Computed values

Within PBE, Ta2TiGe2Si4 [C222] is found to have a unit-cell edge length a of 4.825 Å, a unit-cell parameter b of 8.412 Å, a c lattice constant of 6.686 Å, a ρ_calc of 8.168 g/cm^3, a mean nearest-neighbor separation of 2.599 Å and a shortest nearest-neighbor distance of 2.567 Å.